Calculated properties

| compound | symmetry | system | functional | remark | result |
|---|---|---|---|---|---|
| AlFe2Ge | No. 221 | substitutional gallium on the germanium site (site 1 of 2), 1/8 substitution | r2SCAN+rVV10 | doubtful | spin polarisation in the vicinity of the Fermi level -26.77 %; net spin magnetic moment per cell 3.952 μ_B; largest atomic spin magnetic moment 1.144 μ_B |
| Ba2O6TaTi | No. 225 | substitutional molybdenum on the tantalum site, 1/4 substitution | WC | doubtful | spin polarisation in the vicinity of the Fermi level -0.41 %; net spin magnetic moment per cell 2.766 μ_B |
| LiCaCoH6 | - | (110) film, about 9 Å thick, with Cl for the outermost H | r2SCAN meta-GGA | doubtful | spin polarisation in the vicinity of the Fermi level 70.68 %; largest atomic spin magnetic moment 0.716 μ_B |
| TaMoCo5Al | Amm2 | neutral H interstitial, 32-atom cell | BEEF-vdW | - | spin polarisation in the vicinity of the Fermi level 0.29 %; net spin magnetic moment per cell 2.399 μ_B; largest atomic spin magnetic moment 0.471 μ_B |
| La4Ni3O8 | I4/mmm | Ge substituting for Ni (site 1 of 2), 1 in 6 | r2SCAN meta-GGA | doubtful | spin polarisation in the vicinity of the Fermi level 6.56 % |
| AcCoIrO6 | No. 149 | neutral interstitial fluorine, 27-atom supercell | TM | - | spin polarisation in the vicinity of the Fermi level 9.39 %; net spin magnetic moment per cell 2.54 μ_B; largest atomic spin magnetic moment 0.525 μ_B |
| N2PU2 | No. 164 | (10-11) surface, 8.7 Å thick | DFT-LDA | - | spin polarisation in the vicinity of the Fermi level 46.45 %; largest atomic spin magnetic moment 1.039 μ_B |
| InNi2U2 | No. 127 | - | BEEF-vdW | doubtful: the average over energy may be far from the value at the Fermi level itself, and can even change the other way | spin polarisation in the vicinity of the Fermi level 61.60 % |
| Pd3Ni2 | C2/c | (110) surface, 8.2 Å film | r2SCAN meta-GGA | - | spin polarisation in the vicinity of the Fermi level -65.43 %; largest atomic spin magnetic moment 1.209 μ_B |
| AuMnZn6 | No. 123 | - | DFT (PBEsol) | doubtful | spin polarisation in the vicinity of the Fermi level -22.28 % |
| Al5Co2IrNi2 | No. 99 | (110) surface, 4.1 Å thick | r2SCAN+rVV10 | - | spin polarisation in the vicinity of the Fermi level 0.42 %; largest atomic spin magnetic moment 1.666 μ_B |
| Se7TaTeW3 | No. 156 | substitutional molybdenum on the tungsten site (site 1 of 3), 8.33% Mo-doped | r2SCAN meta-GGA | - | spin polarisation in the vicinity of the Fermi level -3.27 %; net spin magnetic moment per cell 3.333 μ_B; largest atomic spin magnetic moment 0.403 μ_B |
| Co4Ni2PdPt5 | No. 44 | - | r2SCAN meta-GGA | - | spin polarisation in the vicinity of the Fermi level -60.94 %; largest atomic spin magnetic moment 2.255 μ_B |
| Fe2P2U | No. 139 | - | TM | - | spin polarisation in the vicinity of the Fermi level 24.90 %; largest atomic spin magnetic moment 1.074 μ_B |
| UNi2 | P63/mmc | - | DFT (PBEsol) | - | spin polarisation in the vicinity of the Fermi level 24.19 %; largest atomic spin magnetic moment 1.048 μ_B |
| CoMo2Ni | No. 139 | (100) surface, 3.7 Å thick | r2SCAN meta-GGA | - | spin polarisation in the vicinity of the Fermi level 2.04 %; largest atomic spin magnetic moment 0.733 μ_B |
| CePd2Si2 | No. 139 | (100) surface, 6.2 Å thick | DFT (PBEsol) | - | spin polarisation in the vicinity of the Fermi level 55.41 %; largest atomic spin magnetic moment 0.869 μ_B |
| Au2PrSi2 | No. 139 | - | DFT (PBEsol) | - | spin polarisation in the vicinity of the Fermi level 83.56 %; largest atomic spin magnetic moment 2.073 μ_B |
| Ni9YZr2 | No. 123 | neutral yttrium vacancy, 48-atom supercell | r2SCAN meta-GGA | - | spin polarisation in the vicinity of the Fermi level -28.44 %; net spin magnetic moment per cell 2.481 μ_B; largest atomic spin magnetic moment 0.307 μ_B |
| Co2Ni | No. 141 | (001) surface, 10.3 Å thick | r2SCAN+rVV10 | doubtful | spin polarisation in the vicinity of the Fermi level -58.17 % |
| CaCo4In6 | No. 121 | (001) surface, 9.5 Å thick | HSE06 hybrid DFT | doubtful | spin polarisation in the vicinity of the Fermi level 18.55 % |
| B4FeTa | No. 191 | (11-20) surface, 6.2 Å thick | r2SCAN meta-GGA | - | spin polarisation in the vicinity of the Fermi level 2.10 %; largest atomic spin magnetic moment 2.043 μ_B |
| FeNi5Ga2 | I4/mmm | (100) surface, 9.2 Å film | HSE06 hybrid DFT | doubtful | spin polarisation in the vicinity of the Fermi level -1.94 % |
| Ca6O8V | No. 139 | neutral calcium interstitial, 30-atom supercell | WC | - | spin polarisation in the vicinity of the Fermi level 99.79 %; net spin magnetic moment per cell 4 μ_B; largest atomic spin magnetic moment 1.915 μ_B |